First-principles data

When Ta₂RhPt [P4/mmm] is calculated with r²SCAN, the volume is 16 Å³ per atom.
We ran r²SCAN on TiRuC [P6̄2m] and found that its volume is 11 Å³ per atom.